Simulation summary

We ran DFT (r2SCAN) on Cu as a dilute alloying solute in Mo2Zr2C3 [C2/m] and found that its enthalpy of solution of Cu is 2.06 eV, its Cu solution enthalpy at saturation is 2.06 eV, its volume change per Cu solute atom is -0.5 Å³ and its enthalpy of solution at saturation relative to that from the pure element is 0.00 eV. We ran r2SCAN+U on MgCoP2O7 [C2] and found that its magnetic moment per atom is 0.00 μ_B/atom.